Simulation summary

formula  system  functional  remark  result
silylated a-SiO2 (OSiMe3: 2.1 nm⁻², OH: 2.1 nm⁻²)  etch step (*O)3Si(OSi(CH3)3) + HF(g) + H2O(g) → (*O)2SiF(OSi(CH3)3) + *OH + H2O(g) (HF breaking the Si-O back bond, with H2O as the proton's relay), scission of the 1.61 Å bond at the Si with starting Si-O bonds of 1.59, 1.61, 1.65 and 1.65 Å, in-plane cell area 1.45 nm²  HSE06-D3(BJ)//r2SCAN+rVV10  not checked against measurements; one patch of a glass that a learned potential made; one site of one small amorphous model  co-adsorption energy of both molecules before reaction (negative if bound) -1.06 eV; reaction energy (from the separated reactants to the separated products) -0.07 eV; reaction energy (from the separated reactants to the separated products, at the best site found) -1.39 eV; reaction energy (from the separated reactants to the adsorbed products, before desorption) -0.51 eV
amorphous Si3N4 with 4.3 NH2 and 4.3 NH per nm²  etch step (*N)2(*NH)SiF + HF(g) + HF(g) → (*N)(*NH)SiF2 + *NH + HF(g) (HF breaking the Si-N back bond (to *N), with a second HF as the proton's relay), at the Si that starts bonded to F at 1.61, N at 1.70, N at 1.78 and N at 1.82 Å, whose 1.78 Å bond breaks, 1.16 nm² cell  rev-vdW-DF2//r2SCAN+rVV10  not checked against measurements; a proton is already shared or passed in the adsorbed state; one patch of a glass that a learned potential made; one site of one small amorphous model; the surface is metastable, as it has a lower form  co-adsorption energy of both molecules before reaction (negative if bound) -1.74 eV
(111) surface of germanium with every outermost atom terminated by a single hydrogen atom  etch step (*Ge)GeF3 + HF(g) + H2O(g) → *GeH + GeF4(g) + H2O(g) (HF breaking the last Ge-Ge back bond, with H2O as the proton's relay; once the site has reacted with 2 HF), A_cell = 1.25 nm²  HSE06-D3(BJ)//r2SCAN+rVV10 with a ωB97M-V cluster correction  not checked against measurements  co-adsorption energy of both molecules before reaction (negative if bound) -0.89 eV